Within r2SCAN+rVV10 on rev-vdW-DF2 geometries, an ordered monolayer of the aminosilane C8H21NSi (O-H* + R-SiMe2(NMe2) → O-SiMe2R* + HNMe2, R = butyl) on hydroxylated m-ZrO$_{2}$ (-111) facet with 4.5 bridging OH groups per nm² (2.25 × 10¹⁴ molecules/cm², 1 per cell) (remark: this kind of calculation missed its lab check; such changes were mostly too negative; includes a rearrangement of the surface) is found to have a work function shift ΔΦ on coating (vacuum-level step, excluding band bending) of 0.17 eV.

the metathesis reaction ZrF$_{4}$ + SiH(CH$_{3}$)$_{3}$ → ZrHF$_{3}$ + SiF(CH$_{3}$)$_{3}$ in the gas phase was studied in PBE0-D3(BJ)//ωB97X-D3(BJ) (remark: not checked against measurements), where its enthalpy of activation at 298 K (singlet pathway, from separated reactants) equals 78.9 kJ/mol.